DFT results

Calculations on an MFM capacitor at V = 0 (film: Pca21 Hf$_{0.5}$Zr$_{0.5}$O$_{2}$ (001), both electrodes: TiN (111) with Ti termination) (8 cation planes thick, ordered alloy, rock-salt TiN strained to fit the film, abrupt single-domain model, polarization counted from cubic fluorite, with 1/2 O added and 1/2 H added for each outermost cation at its top interface, at the bottom electrode) with RPBE on r2SCAN+rVV10 geometries (remark: the same calculation in r2SCAN+rVV10 missed its lab check; includes any change in the interface's bonding) yield a Δφ$_{Bn}$ on switching P from pointing toward the electrode to pointing away from it of 0.55 eV.
With LDA on r2SCAN+rVV10 geometries, we obtain for (001)-oriented polar orthorhombic Hf$_{0.5}$Zr$_{0.5}$O$_{2}$ (space group Pca2_1) between short-circuited (110)-oriented tungsten electrodes (8 cation planes thick, ordered alloy, bcc W strained to fit the film, abrupt single-domain model, polarization counted from cubic fluorite, with V in place of all the outermost cations and 1/2 O added for each outermost cation at its top interface, at the top electrode) (remark: the same calculation in r2SCAN+rVV10 missed its lab check; sensitive to spin; includes any change in the interface's bonding) a Δφ$_{Bn}$ on switching P from pointing toward the electrode to pointing away from it of -0.43 eV.